Simulation summary

[LDA] awaruite (FeNi₃): net moment = 1.2 μB per atom [experimental value: saturation moment per atom = 1.22 μB (single crystal, 300 K, atomically ordered, volume magnetization)]